Calculated properties

Ni₅SiSe₂ (I4/mmm), 2D sheet, N = 3 layers by v2-sregTM -> near-Fermi-level density of states (DOS, window half-width ≈ 0.2 eV) 0.560 states/eV per atom
ordered Zr₀.₅Ti₀.₅N (C2/m) by DFT (r2SCAN) -> near-Fermi-level density of states (DOS, window half-width ≈ 0.2 eV) 0.400 states/eV per atom